Simulation summary

La6MoS12 [R-3]; r2SCAN; formation energy from the elements: -2.02 eV/atom
BaSnZr2O6 [Imm2]; r2SCAN; electron band mass: 0.66 mₑ
N2 Se1 Zr2 [P63/mmc]; HISS (remark: without LO-TO splitting); ω_max(Γ): 698 cm^-1
O2 S3 Sc2 Sr2 [C2/m]; PBEsol; electron band mass: 0.72 mₑ
K2OsO2Cl4 [I4/mmm]; HSE06; theoretical band-gap energy: 3.46 eV
Ti2GeO [R3m]; r²SCAN+D3(BJ); formation energy from the elements: -1.49 eV/atom
Co1 Ru1 Sc2 [P4/mmm]; r2SCAN; mean atomic volume: 15.6 Å3/atom
NiAs-type PtSn [P63/mmc]; rVV10; minimum optical phonon frequency ω_min at the Γ point (imaginary modes negative): 64.30 cm^-1
Ni3C [R-3c], -1% uniaxial strain along [11-20]; LDA; theoretical band-gap energy: 0.00 eV
TaVMoRu [P4mm], +1.5% biaxial strain in the (100) plane, other dimensions held; r2SCAN (remark: without LO-TO splitting); ω_max(Γ): 297 cm^-1
Al2GeS [I-42d], -1% biaxial strain in the (110) plane; LDA (remark: without LO-TO splitting); ω_max(Γ): 401 cm^-1
Cd6 Se1 Te5 [R3]; PBEsol; reciprocal of the direction-averaged inverse hole effective mass: 0.164 mₑ; G_VRH: 13.84 GPa; VRH Young's modulus: 37.44 GPa; single-crystal elastic constant C11: 61.84 GPa; single-crystal elastic constant C12: 35.28 GPa
InHOS [P21/m]; PBEsol; mean atomic volume: 15.4 Å3/atom
Ge1 Os1 Zr1 [P-62m]; SevenNet-l3i5 (machine-learned potential); mean atomic volume: 16.9 Å3/atom
Ag1 Ir1 Sc2 [P4/mmm]; LDA; electronic density of states near the Fermi level (within about 0.2 eV): 0.702 states/eV per atom; mean carrier speed at the Fermi energy: 3.571 10⁵ m/s
Al2 B1 Ga2 Sb5 [R3m]; r²SCAN+rVV10; mean atomic volume: 26.7 Å3/atom
Ca1 N4 Sr1 Ti2 [P4mm]; HSE06; mean atomic volume: 13.9 Å3/atom
indium(III) arsenide [P4/nmm]; LDA (VWN) (remark: doubtful); electronic density of states near the Fermi level (within about 0.2 eV): 0.256 states/eV per atom; mean carrier speed at the Fermi energy: 4.359 10⁵ m/s
V4Cr [R-3m], at 12 GPa; r2SCAN; mean atomic volume: 12.2 Å3/atom
strontium aluminum niobate [P4/mmm]; PBEsol (remark: doubtful); one-third of the trace of the high-frequency dielectric tensor: 4.983; orientationally averaged refractive index in the long-wavelength limit: 2.232
Pd4 S5 Se3 [P3m1]; LDA; electronic density of states near the Fermi level (within about 0.4 eV): 0.369 states/eV per atom
TiNiPd2 [P4/mmm]; LDA; mean atomic volume: 13.1 Å3/atom
Al2 Ga1 Hf1 [Fmmm]; PBEsol; electronic density of states near the Fermi level (within about 0.4 eV): 0.304 states/eV per atom
Al1 Ir1 Mn1 Pt1 [F-43m]; MACE-MPA-0 (machine-learned potential); mean atomic volume: 14.4 Å3/atom